Relaxed structures from a DFT study of the gas-phase ligand exchange Ru(CH2CHCH2)2(cod) + Al(CH3)3 → Ru(CH2CHCH2)(CH3)(cod) + Al(CH2CHCH2)(CH3)2; cod: 1,5-cyclooctadiene

They can include metastable forms and fragments. Learned potentials proposed many of the starting structures.

A free molecule (12 C, 20 H and 1 Ru atoms, singlet), relaxed in ωB97X-D3(BJ):
33
pbc="F F F"
Ru -0.767 -0.142 -0.439
C -1.381 1.417 -1.869
H -2.447 1.429 -1.592
H -0.919 2.402 -1.963
C -0.884 0.324 -2.609
H 0.066 0.444 -3.139
C -1.373 -0.977 -2.382
H -0.849 -1.826 -2.832
H -2.446 -1.134 -2.215
C -1.47 -1.969 0.292
H -1.21 -2.266 1.317
H -2.553 -1.699 0.295
H -1.346 -2.841 -0.368
C 1.276 0.187 -0.686
H 1.54 0.223 -1.747
C 1.052 -1.121 -0.154
H 1.181 -1.965 -0.842
C 1.35 -1.447 1.3
H 0.992 -2.466 1.506
H 2.445 -1.473 1.458
C 0.679 -0.452 2.267
H 1.396 0.315 2.6
H 0.371 -0.98 3.182
C -0.545 0.228 1.654
H -1.496 -0.02 2.142
C -0.515 1.466 0.974
H -1.423 2.08 1.025
C 0.759 2.244 0.699
H 1.103 2.757 1.617
H 0.524 3.038 -0.027
C 1.861 1.342 0.126
H 2.529 1.934 -0.519
H 2.501 0.944 0.928

The reactants' complex (1 Al, 17 C, 31 H and 1 Ru atoms, singlet), relaxed in ωB97X-D3(BJ):
50
pbc="F F F"
Ru -0.051 -1.137 0.312
C -1.009 -3.023 1.002
H -0.253 -3.628 1.505
H -1.966 -2.955 1.528
C -1.033 -2.926 -0.409
H -1.988 -2.705 -0.896
C 0.16 -2.756 -1.153
H 0.064 -2.525 -2.219
H 1.059 -3.323 -0.901
C 0.182 0.484 -1.218
H 0.832 0.301 -2.076
H 0.427 1.366 -0.625
C -1.12 -0.086 -1.236
H -1.379 -0.712 -2.094
C -1.947 -0.132 -0.086
H -2.028 0.732 0.576
H -2.867 -0.72 -0.164
C 0.262 0.532 1.707
H -0.404 1.349 1.416
C -0.33 -0.536 2.401
H -1.405 -0.471 2.594
C 0.426 -1.434 3.357
H 0.598 -0.9 4.31
H -0.217 -2.293 3.602
C 1.753 -1.936 2.768
H 2.585 -1.279 3.061
H 1.994 -2.921 3.198
C 1.715 -2.063 1.249
H 1.79 -3.091 0.885
C 2.143 -1.059 0.367
H 2.514 -1.379 -0.612
C 2.644 0.296 0.821
H 3.672 0.196 1.218
H 2.724 0.946 -0.063
C 1.72 0.951 1.861
H 2.062 0.727 2.883
H 1.783 2.046 1.766
Al -1.075 2.5 -2.224
C -1.411 3.476 -0.547
H -2.204 3.032 0.077
H -0.509 3.589 0.08
H -1.744 4.502 -0.792
C -2.601 1.791 -3.242
H -3.048 2.605 -3.843
H -3.402 1.388 -2.6
H -2.311 1.002 -3.956
C 0.55 2.96 -3.233
H 0.4 3.913 -3.773
H 1.434 3.099 -2.586
H 0.81 2.206 -3.996

An intermediate (1 Al, 17 C, 31 H and 1 Ru atoms, singlet), relaxed in ωB97X-D3(BJ):
50
pbc="F F F"
Ru -0.203 -0.254 0.18
C -1.351 -1.65 1.544
H -0.69 -2.449 1.873
H -1.96 -1.195 2.331
C -1.866 -1.622 0.245
H -2.837 -1.157 0.058
C -1.087 -2.003 -0.902
H -1.71 -2.123 -1.806
H -0.364 -2.82 -0.832
C -1.929 3.276 1.493
H -1.729 4.352 1.513
H -2.355 2.831 2.4
C -1.681 2.534 0.404
H -1.28 3.053 -0.477
C -1.919 1.07 0.265
H -2.531 0.746 1.125
H -2.532 0.916 -0.636
C 0.984 1.255 1.307
H 0.543 2.222 1.065
C 0.278 0.5 2.236
H -0.647 0.935 2.625
C 0.931 -0.557 3.1
H 1.543 -0.053 3.871
H 0.148 -1.1 3.651
C 1.797 -1.548 2.3
H 2.854 -1.241 2.328
H 1.77 -2.532 2.795
C 1.378 -1.725 0.845
H 0.995 -2.718 0.596
C 1.896 -0.98 -0.204
H 1.894 -1.435 -1.198
C 2.899 0.137 -0.003
H 3.886 -0.303 0.231
H 3.033 0.667 -0.956
C 2.489 1.137 1.092
H 2.965 0.877 2.05
H 2.88 2.133 0.834
Al -0.652 -0.376 -2.332
C -2.415 0.149 -3.049
H -2.569 1.242 -3.069
H -2.515 -0.205 -4.091
H -3.269 -0.269 -2.489
C 0.449 1.184 -1.525
H 0.738 2.012 -0.882
H -0.275 1.681 -2.21
H 1.334 0.93 -2.129
C 0.505 -1.248 -3.663
H 1.489 -1.59 -3.303
H -0.006 -2.127 -4.096
H 0.693 -0.559 -4.507
